DFT results

According to r2SCAN meta-GGA, a (110)-oriented surface of C2TaV (P4/mmm, No. 123) (slab thickness = 10.9 Å) has a surface energy of 1.5 J/m2.
At the LAK level, the (100) surface of Al3PSb2 (Imm2) (4.2 Å film) (remark: doubtful: it includes the strain energy of another functional's geometry) shows a surface energy of 0.6 J/m2.